{"formula": "the aqueous oxidation of the Ge-Ge bond of Ge(GeH3)2(OH)-GeH3 (a cluster model of germanium) by peracetic acid", "case": "3 further explicit waters, etchant at 1 mol/L, one-step oxidation", "xc": "ωB97M-V/SMD//B3LYP-D4", "remark": "this method missed its lab check", "transition-state Gibbs free energy relative to separated reactants, formation of 2 Ge-O bonds with Ge-Ge and O-O cleavage and H transfer at 25 °C [kJ/mol]": 119.4}